Computed values

formula; space group; system; theory; remark; result
HfNiAl5; P4/mmm; Zr substituting for Hf, 1 in 4; DFT-PBEsol; -; energy of substitution -0.40 eV
orthorhombic MgSr2Sb2 (100); Cmc2_1; 7.1 Å thick film; HISS; -; ionization potential 4.12 eV
hexagonal Mo2WC3; P-62m; neutral Mo(W), 36 atoms per supercell; r2SCAN+SOC; -; D(E) averaged from about 0.4 eV below to about 0.4 eV above E_F 0.199 states/eV per atom
tetragonal SnSr2Ge2; P4/mbm; neutral Ge(Sn), 30 atoms per supercell; DFT-HSE06; doubtful: the cell's symmetry or starting geometry may have kept it from a lower structure; D(E) averaged from about 0.4 eV below to about 0.4 eV above E_F 0.374 states/eV per atom
orthorhombic AuAgBaF12; Pmm2; -; rev-vdW-DF2; -; mean atomic volume 16.8 Å^3/atom
triclinic VMo2WTe8; P1; neutral Te(Mo) (site 2 of 2), 24 atoms per supercell; rVV10; doubtful: it relaxed to a cell whose proportions differ from the given one's by over 8%; "D(E) averaged from about 0.4 eV below to about 0.4 eV above E_F 0.349 states/eV per atom; spin polarisation of the electronic states near the Fermi level 7.04 %; total magnetization of the cell 1.412 μB; highest spin moment of any atom 1.164 μB"
hexagonal SnTaSe2; P6_3/mmc; -; PET-OMat-S (machine-learned potential); -; heat of formation -0.62 eV per atom
V10MnCuSi4; I-42m; -; DFT-PBEsol; doubtful: the average over energy may be far from the value at the Fermi level itself, and can even change the other way; D(E) averaged from about 0.4 eV below to about 0.4 eV above E_F 0.743 states/eV per atom
hexagonal AlPdMg2; P6_3/mmc; -; mBEEF; -; D(E) averaged from about 0.2 eV below to about 0.2 eV above E_F 0.310 states/eV per atom
orthorhombic Pt2Mo; Cmmm; -; DFT-r2SCAN; -; D(E) averaged from about 0.4 eV below to about 0.4 eV above E_F 0.789 states/eV per atom
hexagonal Ga3AuLa3Ge2 (10-10); P-62m; 18.9 Å thick film; DFT-HSE06; -; vacuum work function 2.51 eV
Sc5GeTe4; I4/m; -; DFT-PBEsol; -; lowest q = 0 optical phonon frequency ν_opt (minus sign if imaginary) 57.47 1/cm
orthorhombic ordered BaIn2.5Ga1.5; C222; Al(In) (site 2 of 4), site fraction 1/15; DFT-PBEsol; -; D(E) averaged from about 0.4 eV below to about 0.4 eV above E_F 0.299 states/eV per atom
cubic Co3V (111); Pm-3m; 4.0 Å thick film; DFT-PBEsol; doubtful; specific surface energy 2.83 J/m2
RbInPo; Cmcm; (001) surface, 13.8 Å film; DFT-HSE06; doubtful: it includes the strain energy of another functional's geometry; specific surface energy 0.28 J/m2
monoclinic ordered LuAl0.25Ga0.75C; Cm; -; DFT-HSE06; -; mean atomic volume 15.3 Å^3/atom
Mg5Pd; P31m; Pt substituting for Pd, 1 in 12; DFT-HSE06; -; energy of substitution -0.45 eV
monoclinic ordered FrBr0.4I0.6 (110); C2/m; 10.1 Å thick film; DFT-r2SCAN; -; CBM depth below vacuum 1.41 eV
orthorhombic MgSn2O3; Pmn2_1; -; DD-RSH-CAM; -; "E_onset (α = 10 μm⁻¹) 2.708 eV; reflectance R at λ = 589 nm 17.91 %; n(589 nm) 2.467; absorption index k at 589 nm 0.000; n(193 nm) 1.638; absorption index k at 193 nm 0.946"
1T-TiSe2; -; Ca(Ti), site fraction 1/9; TM; doubtful: it includes the strain energy of another functional's geometry; energy of substitution 1.28 eV
Ca2Zn3Al; P63/mmc; (10-10) surface, 14.5 Å film; DFT (LDA); doubtful; D(E) averaged from about 0.2 eV below to about 0.2 eV above E_F 0.397 states/eV per atom
orthorhombic ordered ZrS0.5Se1.5; Pmn2_1; -; HSEsol; -; calculated band-gap energy 1.10 eV
tetragonal Sn2AgLa2 (100); P4/mbm; 11.4 Å thick film; rMS-RPBEl; -; vacuum work function 2.53 eV
orthorhombic MgCaSrAsSb (100); Cmc2_1; 6.7 Å thick film; DFT-HSE06; -; ionization potential 3.93 eV